Simulation summary

formula & case & method & remark & segregation energy at the preferred site with respect to the substitutional position in bulk Rh (negative = exothermic) [eV] \\
\hline
Al segregated at the Σ5 (210)[001] symmetric tilt grain boundary in fcc Rh & one solute atom per 0.81 nm² & RPBE & the same calculation in r2SCAN missed its lab check & -0.28 \\